Simulation summary

With DFT (r2SCAN), we obtain for beta-NaN3 (uniaxial [0001] strain of +3%) a mean electron mass of 1.48 electron masses.